Simulation summary

Within r²SCAN, SrNi10P6 [Cmce] is found to have a mean Bader effective charge QB of Sr of 1.49 e, a mean Bader effective charge QB of Ni of 0.13 e and a mean Bader effective charge QB of P of -0.46 e. Ga3Pd4Ca2 [Cmce, no. 64] was studied in r²SCAN, where its mean Bader effective charge QB of Ca equals 1.39 e, its mean Bader effective charge QB of Pd equals -0.84 e and its mean Bader effective charge QB of Ga equals 0.20 e. Within r²SCAN, Sc5BSe4 [I4/m] is found to have a mean Bader effective charge QB of Sc of 1.62 e, a mean Bader effective charge QB of B of -2.31 e and a mean Bader effective charge QB of Se of -1.45 e. Within r²SCAN, Pd5BaGe2 [Immm, no. 71] is found to have a mean Bader effective charge QB of Ba of 1.28 e, a mean Bader effective charge QB of Pd of -0.36 e and a mean Bader effective charge QB of Ge of 0.25 e. Within r²SCAN+rVV10, HfSe2O6 [R3, no. 146] is found to have a mean Bader effective charge QB of Hf of 2.80 e, a mean Bader effective charge QB of Se of 2.14 e and a mean Bader effective charge QB of O of -1.18 e. BeCs2Br4 [Pnma, no. 62] was studied in r²SCAN+rVV10, where its mean Bader effective charge QB of Cs equals 0.85 e, its mean Bader effective charge QB of Be equals 1.69 e and its mean Bader effective charge QB of Br equals -0.85 e. AlZn7 [P-6m2, no. 187] was studied in r²SCAN, where its mean Bader effective charge QB of Zn equals -0.13 e and its mean Bader effective charge QB of Al equals 0.91 e. Within r²SCAN, GdH3 [P63/mmc] is found to have a mean Bader effective charge QB of Gd of 1.87 e and a mean Bader effective charge QB of H of -0.62 e.